According to r2SCAN, neutral antisite Al on the Nb sublattice (Al_Nb) in Al2TaNbO8 [Pnc2, no. 30] (48-atom cell) has a mean outward NN displacement Δr around the defect of -0.041 Å and a maximum host-atom displacement of 0.081 Å.
According to r2SCAN, a neutral Ge vacancy (next to 2 Ge and 2 Si) in Si5Ge4Sn [Imm2] (50-atom cell) has a mean outward NN displacement Δr around the defect of -0.286 Å and a maximum host-atom displacement of 0.413 Å.
According to PBEsol, neutral antisite Sb on the Ga sublattice (Sb_Ga) (next to 4 As) in Ga2AsSb [R3m, no. 160] (32-atom cell) has a mean outward NN displacement Δr around the defect of 0.198 Å and a maximum host-atom displacement of 0.273 Å.
At the PBE level, neutral antisite P on the Ga sublattice (P_Ga) (site 2 of 4) in Ga4Al2N3P3 [P3m1, no. 156] (36-atom cell) shows a mean outward NN displacement Δr around the defect of 0.146 Å and a maximum host-atom displacement of 0.710 Å.
According to PBE, a neutral Ti-on-Ta antisite in TiTaSi4 [F222] (36-atom cell) has a mean outward NN displacement Δr around the defect of -0.025 Å and a maximum host-atom displacement of 0.049 Å.
According to PBE, a neutral Zn monovacancy (V_Zn) in ZnSiN2 [P3m1, no. 156] (36-atom cell) has a mean outward NN displacement Δr around the defect of 0.005 Å and a maximum host-atom displacement of 0.089 Å.
At the PBE level, neutral antisite Cd on the Zn sublattice (Cd_Zn) in MgCd2ZnTe4 [P1, no. 1] (32-atom cell) shows a mean outward NN displacement Δr around the defect of 0.149 Å and a maximum host-atom displacement of 0.156 Å.
At the r2SCAN level, neutral antisite Si on the Ir sublattice (Si_Ir) in MgIr2Si [Fm-3m, no. 225] (32-atom cell) shows a mean outward NN displacement Δr around the defect of 0.014 Å and a maximum host-atom displacement of 0.041 Å.
According to PBEsol, neutral antisite Ag on the Ca sublattice (Ag_Ca) in Ca3Ag3As2P [P31m, no. 157] (27-atom cell) has a mean outward NN displacement Δr around the defect of -0.024 Å and a maximum host-atom displacement of 0.091 Å.
At the PBE level, a neutral O monovacancy (V_O) in Ag5Pb2O6 [P-31m, no. 162] (26-atom cell) shows a mean outward NN displacement Δr around the defect of -0.092 Å and a maximum host-atom displacement of 0.400 Å.
According to PBE+D3(BJ), neutral antisite Mg on the Sn sublattice (Mg_Sn) (site 1 of 2) in MgSn2O3 [P2_1/m, no. 11] (24-atom cell) has a mean outward NN displacement Δr around the defect of -0.005 Å and a maximum host-atom displacement of 0.053 Å.
According to PBE, neutral antisite Ni on the Si sublattice (Ni_Si) in VNiSi [F-43m, no. 216] (24-atom cell) has a mean outward NN displacement Δr around the defect of 0.098 Å and a maximum host-atom displacement of 0.098 Å.
According to PBEsol, a neutral O monovacancy (V_O) in alpha-PbO2-type GeO2 (24-atom cell) has a mean outward NN displacement Δr around the defect of -0.054 Å and a maximum host-atom displacement of 0.348 Å.
At the r2SCAN level, a neutral Pt monovacancy (V_Pt) in LiCdPtSn [F-43m, no. 216] (32-atom cell) shows a mean outward NN displacement Δr around the defect of -0.084 Å and a maximum host-atom displacement of 0.155 Å.
According to rev-vdW-DF2, a neutral Zr vacancy (site 2 of 2) in ZrC [R3m] (28-atom cell) has a mean outward NN displacement Δr around the defect of 0.142 Å and a maximum host-atom displacement of 0.225 Å.
At the PBEsol level, a neutral Ga-on-In antisite in InGaAl2O6 [R3] (40-atom cell) shows a mean outward NN displacement Δr around the defect of -0.109 Å and a maximum host-atom displacement of 0.156 Å.
According to PBEsol, a neutral O monovacancy (V_O) (next to 2 Sc) in ScPb2NbO6 [Amm2, no. 38] (30-atom cell) has a mean outward NN displacement Δr around the defect of 0.101 Å and a maximum host-atom displacement of 0.169 Å.
At the PBEsol level, a neutral N-on-Cl antisite in H12CrN4Cl2I [C2/m] (40-atom cell) shows a mean outward NN displacement Δr around the defect of -0.204 Å and a maximum host-atom displacement of 0.423 Å.
At the PBE level, neutral antisite Cd on the Ga sublattice (Cd_Ga) in MgCdGa4O8 [F-43m, no. 216] (28-atom cell) shows a mean outward NN displacement Δr around the defect of 0.189 Å and a maximum host-atom displacement of 0.239 Å.
At the PBEsol level, a neutral Al-on-In antisite in CdInAlO4 [Cm] (under -1.6% of biaxial strain in the (11-20) plane (on the ordered crystal's own axes), 28-atom cell) shows a mean outward NN displacement Δr around the defect of -0.179 Å and a maximum host-atom displacement of 0.208 Å.
At the PBE level, a neutral Ge vacancy (site 2 of 3) in SnGe3Si8 [P3m1] (36-atom cell) shows a mean outward NN displacement Δr around the defect of -0.349 Å and a maximum host-atom displacement of 0.699 Å.
At the PBEsol level, a neutral Sn monovacancy (V_Sn) in rock-salt SnTe (32-atom cell) shows a mean outward NN displacement Δr around the defect of -0.001 Å and a maximum host-atom displacement of 0.038 Å.
At the LDA level, a neutral Nb vacancy in ZrNbO4 [P-4m2] (24-atom cell) shows a mean outward NN displacement Δr around the defect of 0.258 Å and a maximum host-atom displacement of 0.401 Å.
According to PBE, a neutral As monovacancy (V_As) (site 2 of 2) in Ga4PAs3 [I-42m, no. 121] (32-atom cell) has a mean outward NN displacement Δr around the defect of -0.097 Å and a maximum host-atom displacement of 0.527 Å.
At the r2SCAN level, a neutral C monovacancy (V_C) (site 6 of 7) in W5Mo2C7 [Cm, no. 8] (42-atom cell) shows a mean outward NN displacement Δr around the defect of 0.025 Å and a maximum host-atom displacement of 0.048 Å.
At the PBE level, neutral antisite Nb on the Ta sublattice (Nb_Ta) in Li2TaNbO6 [R3, no. 146] (40-atom cell) shows a mean outward NN displacement Δr around the defect of 0.000 Å and a maximum host-atom displacement of 0.028 Å.
According to LDA, neutral antisite Te on the Cd sublattice (Te_Cd) (site 2 of 5) in Cd5HgTe6 [P3m1, no. 156] (36-atom cell) has a mean outward NN displacement Δr around the defect of 0.165 Å and a maximum host-atom displacement of 0.418 Å.
According to r2SCAN, a neutral Si monovacancy (V_Si) (site 4 of 4) in Ti3IrSi4 [Pm, no. 6] (32-atom cell) has a mean outward NN displacement Δr around the defect of -0.034 Å and a maximum host-atom displacement of 0.195 Å.
At the LDA level, a neutral Ti vacancy in TiIrO4 [Cmmm] (24-atom cell) shows a mean outward NN displacement Δr around the defect of 0.152 Å and a maximum host-atom displacement of 0.194 Å.
At the PBE level, a neutral In monovacancy (V_In) (next to 4 As) in In3Ga4As3Sb4 [Cm, no. 8] (42-atom cell) shows a mean outward NN displacement Δr around the defect of -0.298 Å and a maximum host-atom displacement of 0.414 Å.
At the PBEsol level, a neutral Zn monovacancy (V_Zn) in wurtzite ZnS [P6_3mc, no. 186] (36-atom cell) shows a mean outward NN displacement Δr around the defect of -0.078 Å and a maximum host-atom displacement of 0.100 Å.
According to PBEsol, a neutral Al vacancy in YAl2 [Fd-3m] (24-atom cell) has a mean outward NN displacement Δr around the defect of -0.035 Å and a maximum host-atom displacement of 0.039 Å.